Simulation summary

C3Si2Sn (P3m1, trigonal); SevenNet-l3i5 (machine-learned potential) (remark: without LO-TO splitting); highest zone-center phonon frequency: 911 cm-1
Cl2CsI (R-3m, rhombohedral); LDA (remark: without LO-TO splitting); highest zone-center phonon frequency: 271 cm-1
NiSi2 (Fm-3m, cubic), -1% uniaxial strain along [001]; GFN1-xTB (tight binding) (remark: without LO-TO splitting); highest zone-center phonon frequency: 200 cm-1
O9Pb3Ti2Zr (P4/mmm, tetragonal); GGA-PBEsol (remark: without LO-TO splitting); highest zone-center phonon frequency: 737 cm-1